Computed values

With HSE, we obtain for Re on Al's site in Ga7AlAs8 in F-43m (an ordered alloy) a d$_{NN}$(Re–As) at q = +1 of 2.40 Å, an off-center displacement of Re (charge state +1) of 0.02 Å, a d$_{NN}$(Re–As) at q = 0 of 2.39 Å and an off-center displacement of Re (charge state 0) of 0.01 Å.